Simulation summary

Calculations on Ca3Ru(CN)4 [R3m] with r2SCAN+rVV10 yield a calculated bandgap of 2.0 eV.